## Ag at the Σ3 (111)[1-10] symmetric tilt grain boundary (coherent twin) in fcc Cu, substituting for Cu, 1.51 solute atoms per nm²
DFT-r2SCAN results
remark: the solute's site lies off the boundary plane
shortest Ag–Cu interatomic distance: 2.58 Å
Bader-analysis charge state of the silver solute (negative = electrons gained): -0.17 e
change in grain boundary normal expansion with respect to the clean boundary: 0.05 Å